When La3PtIn3Ge2 (space group #189) is calculated with r2SCAN meta-GGA, the wavelength of the dip in R(λ) is 530 nm and the reflectance R(λ_dip) is 50 %.

When BaCuSb2 (space group #63) is calculated with r2SCAN+rVV10, the wavelength of the dip in R(λ) is 520 nm and the reflectance R(λ_dip) is 40 %.

We ran r2SCAN meta-GGA on La3Al2Si4 (space group #12) and found that its wavelength of the dip in R(λ) is 470 nm and its reflectance R(λ_dip) is 49 %.

We ran r2SCAN meta-GGA on TaVPt6 (space group P4/mmm) and found that its wavelength of the dip in R(λ) is 740 nm and its reflectance R(λ_dip) is 54 %.

When ZrTi4Zn (space group #123) is calculated with r2SCAN meta-GGA, the wavelength of the dip in R(λ) is 420 nm and the reflectance R(λ_dip) is 48 %.

We ran r2SCAN meta-GGA on ZrPt2Zn (space group Fm-3m) and found that its wavelength of the dip in R(λ) is 530 nm and its reflectance R(λ_dip) is 31 %.

When Sc5NiRu4 (space group #123) is calculated with r2SCAN meta-GGA, the wavelength of the dip in R(λ) is 610 nm and the reflectance R(λ_dip) is 37 %.

We ran r2SCAN+rVV10 on NbS4I (space group #15) and found that its wavelength of the dip in R(λ) is 530 nm and its reflectance R(λ_dip) is 20 %.

We ran r2SCAN meta-GGA on LaMg11Pd (space group #12) and found that its wavelength of the dip in R(λ) is 460 nm and its reflectance R(λ_dip) is 67 %.

We ran r2SCAN+rVV10 on La3PI3 (space group #214) and found that its wavelength of the dip in R(λ) is 590 nm and its reflectance R(λ_dip) is 13 %.

We ran r2SCAN meta-GGA on TiCrMn2 (space group #123) and found that its wavelength of the dip in R(λ) is 470 nm and its reflectance R(λ_dip) is 39 %.

We ran r2SCAN meta-GGA on MnFeSi2 (space group #123) and found that its wavelength of the dip in R(λ) is 660 nm and its reflectance R(λ_dip) is 38 %.

When Zr4GeTe5 (space group #12) is calculated with r2SCAN+rVV10, the wavelength of the dip in R(λ) is 440 nm and the reflectance R(λ_dip) is 32 %.

When Y6SnP2Se3 (space group #12) is calculated with r2SCAN meta-GGA, the wavelength of the dip in R(λ) is 480 nm and the reflectance R(λ_dip) is 27 %.

When SrCaZn4 (space group Imm2) is calculated with r2SCAN meta-GGA, the wavelength of the dip in R(λ) is 700 nm and the reflectance R(λ_dip) is 58 %.

When MgZnAl4 (space group #47) is calculated with r2SCAN meta-GGA, the wavelength of the dip in R(λ) is 740 nm and the reflectance R(λ_dip) is 83 %.